Computed values

Compound, Case, Theory, Remark, Result
"model native oxide of W: a-WO₃, 4.1 OH nm⁻²", "reaction O-H* + Hf(NEtMe)4 → O-Hf(NEtMe)3* + HNEtMe (Hf(NEtMe)4 = tetrakis(ethylmethylamido)hafnium), 1.46 nm² periodic slab, gas held at 10 Pa", transition-state theory on r²SCAN+rVV10, not checked against measurements; an upper limit; one patch of a glass that a learned potential made, Arrhenius-form activation energy for release of the gaseous product from the surface at 250 °C 0.85 eV; log10 A (s⁻¹) for desorption of the gaseous product at 250 °C 19.1; log10 of the desorption rate constant of the gaseous product in s⁻¹ at 250 °C 10.9
dissociation of adsorbed WO₂F₂ into adsorbed WOF₂ and O on W(110), -, optB88-vdW//rev-vdW-DF2, this method puts whole depositions too far uphill, reaction energy with each species adsorbed separately -0.56 eV